Calculated properties

[OFR2] CaMgAl₄ [F4̄3m], yttrium substitutional on calcium (YCa), 1 in 8: substitution energy E_sub = -0.7 eV
[SevenNet-l3i5+D3(BJ) (machine-learned potential)] W2SSe3 [Pmm2], As substituting for Se (site 1 of 3), 1 in 12: substitution energy E_sub = 0.9 eV
[DFT (PBEsol)] wurtzite-stannite Cu2ZnGeS4 [Pmn21], Sn substituting for Ge, 1 in 4: substitution energy E_sub = 0.1 eV
[r2SCAN meta-GGA] Ca₃MgO₄ [Pmmm], gold substitutional on magnesium (AuMg), 1 in 4: substitution energy E_sub = 5.6 eV
[MACE-MPA-0 (machine-learned potential)] ZrNb3C4 [R-3m], B substituting for C (next to 3 Nb and 3 Zr), 1 in 16: substitution energy E_sub = 0.5 eV
[TM] hexagonal chromium disilicide, copper substitutional on silicon (CuSi), 1 in 18 (remark: doubtful: it includes the strain energy of another functional's geometry): substitution energy E_sub = 1.3 eV
[DFT (PBEsol)] A15 Mo3Sn [Pm-3n], Y substituting for Sn, 1 in 8: substitution energy E_sub = 2.1 eV
[PET-OMat-S (machine-learned potential)] Ti₂MoNi₉ [P4/mmm], silver substitutional on nickel (AgNi) (site 3 of 4), 1 in 36: substitution energy E_sub = 1.8 eV